First-principles data

MnRaF<sub>5</sub> in P2<sub>1</sub>2<sub>1</sub>2<sub>1</sub>; r²SCAN+U; other spins edge below the valence band top: 2.28 eV; other spins edge above the conduction band bottom: 1.94 eV
Na2CoCl6 in P21/c; r²SCAN+U; other spins edge below the valence band top: 0.03 eV; other spins edge above the conduction band bottom: 1.10 eV